{"formula": "ordered Hf0.5Zr0.5O2", "sg": "Pc, no. 7", "case": "(Ga(Hf)–Ta(Hf)) defect complex, polar orthorhombic phase, alternating Hf/Zr (001) layers, charge state -1, S = 1/2, approximately C1 symmetry", "xc": "DFT-HSE06", "integrated spin density summed over all Ga sites [electrons]": 0.00, "integrated spin density summed over all Hf sites [electrons]": 0.01, "integrated spin density summed over all O sites [electrons]": 0.22, "integrated spin density summed over all Ta sites [electrons]": 0.70, "integrated spin density summed over all Zr sites [electrons]": 0.07}